Calculated properties

AlBiCu2Se4 (space group No. 121) by DFT (LDA) (remark: doubtful: the gap is so narrow that the bands may be crossed or inverted) -> calculated E_gap 0.12 eV
Bi2Sn2Mg (space group No. 166) by DFT-HSE06 -> calculated E_gap 0.00 eV
NiNbAs (space group No. 189) by DFT-r2SCAN -> calculated E_gap 0.00 eV
Al13C2 (space group R-3m) by DFT-r2SCAN -> calculated E_gap 0.00 eV
Sb4Se3 (space group No. 166) by DFT-PBEsol (remark: doubtful: it relaxed to a cell whose proportions differ from the given one's by over 8%) -> calculated E_gap 0.00 eV
Hf4VCN4 (space group I4mm) by DFT-HSE06 -> calculated E_gap 0.00 eV
Zn2Cd5Se7 (space group No. 160), +0.5% isotropic strain within the (0001) plane by DFT-PBEsol -> calculated E_gap 0.52 eV
As2S2Se (space group No. 160) by rev-vdW-DF2 -> calculated E_gap 0.59 eV; vs expt.: As2S2Se (amorphous): optical gap 1.79 eV (298 K, glass; edge at 15% transmission, 0.178 cm thick (absorption about 8 cm-1), optical transmission)